Within DFT (LDA), Mg₂ZnS₃ (P3̄m1) (remark: doubtful: it includes the strain energy of another functional's geometry) is found to have an E_form of -1.3 eV/atom.
Within r2SCAN+rVV10, Cd₂Zn₃S₄Se (Imm2) is found to have an E_form of -0.9 eV/atom.